Calculated properties

Calculations on the gas-phase EI fragmentation pathway HfCl2(OH) + e⁻ → [HfCl2]⁺ + OH + 2e⁻ with B2GP-PLYP-D3(BJ)//ωB97X-D3(BJ) (remark: not checked against measurements) yield a thermodynamic energy threshold E_thr at 0 K of 13.19 eV.